DFT results

Task: estimate the r2SCAN + T-matrix and Boltzmann transport result for Br on Si's site in diamond cubic Si [Fd-3m] (charge +2, 1 unpaired electron, no free-carrier scattering, 1e20 defects/cm³) (remark: this method missed its lab check on dopants that give free carriers; leaves out scattering by the defect's spin or reorientation; rough, as an atom is too loosely held to be harmonic).
Answer: 200 K lattice thermal conductivity 73.7 W/mK, 400 K lattice thermal conductivity 45.6 W/mK and 600 K lattice thermal conductivity 33.9 W/mK

Q: What does PBEsol (partly with r2SCAN force constants) + T-matrix and Boltzmann transport give for the point defect Na$_{i}$ in cubic InP [F$\bar{4}$3m, No. 216] (N$_{defect}$ = 1e20 cm^-3, charge state +1, free-carrier scattering omitted) (remark: the same calculation in r2SCAN missed its lab check on dopants that give free carriers; the defect's scattering is probably a little low)?
A: The 200 K lattice thermal conductivity is 42.1 W/mK, the 400 K lattice thermal conductivity is 21.6 W/mK and the 600 K lattice thermal conductivity is 13.9 W/mK.

Task: estimate the r2SCAN + T-matrix and Boltzmann transport result for the point defect Ni$_{i}$ in wurtzite AlN [P6$_{3}$mc, No. 186] (charge state +1, 1 unpaired electron, free-carrier scattering neglected, defect concentration 1×10²⁰ cm⁻³, directionally averaged) (remark: this method missed its lab check on dopants that give free carriers; the defect's scattering is probably a little low; leaves out scattering by the defect's spin or reorientation).
Answer: 200 K lattice thermal conductivity 153 W/mK, 400 K lattice thermal conductivity 93.6 W/mK and 600 K lattice thermal conductivity 69.5 W/mK

Task: estimate the PBEsol (partly with r2SCAN force constants) + T-matrix and Boltzmann transport result for Ru on Al's site in zinc-blende AlP [F-43m] (charge +1, no free-carrier scattering, 1e20 defects/cm³) (remark: the same calculation in r2SCAN missed its lab check on dopants that give free carriers; the defect's scattering is probably a little low).
Answer: 200 K lattice thermal conductivity 59.4 W/mK, 400 K lattice thermal conductivity 32.5 W/mK and 600 K lattice thermal conductivity 22.8 W/mK

Q: What does HSE06 (partly with r2SCAN force constants) + T-matrix and Boltzmann transport give for As on O's site in α-Ga2O3 [R-3c] (charge +5, As relaxed off the site, like an interstitial beside a vacancy, no free-carrier scattering, 1e20 defects/cm³, averaged over directions) (remark: the same calculation in r2SCAN missed its lab check on dopants that give free carriers; the defect's scattering is probably a little low; rough, as a distortion around the defect is nearly unstable)?
A: The 200 K lattice thermal conductivity is 10.1 W/mK, the 400 K lattice thermal conductivity is 6.59 W/mK and the 600 K lattice thermal conductivity is 5.03 W/mK.

Q: What does HSE06 (partly with r2SCAN force constants) + T-matrix and Boltzmann transport give for the point defect Au$_{Zn}$ in wurtzite ZnO (charge state +1, off-center Au, free-carrier scattering neglected, defect concentration 1×10²⁰ cm⁻³, directionally averaged) (remark: the same calculation in r2SCAN missed its lab check on dopants that give free carriers; the defect's scattering is probably a little low)?
A: The 200 K lattice thermal conductivity is 39.4 W/mK, the 400 K lattice thermal conductivity is 21.7 W/mK and the 600 K lattice thermal conductivity is 14.9 W/mK.

Task: estimate the PBEsol (partly with r2SCAN force constants) + T-matrix and Boltzmann transport result for the point defect Si$_{O}$ in bixbyite In$_{2}$O$_{3}$ [Ia$\bar{3}$, No. 206] (defect charge +4, off-center Si resembling an interstitial next to a vacancy, scattering by free carriers excluded, 1e20 defects per cm³) (remark: the same calculation in r2SCAN missed its lab check on dopants that give free carriers; the defect's scattering is probably a little low).
Answer: 200 K lattice thermal conductivity 7.81 W/mK, 400 K lattice thermal conductivity 4.94 W/mK and 600 K lattice thermal conductivity 3.84 W/mK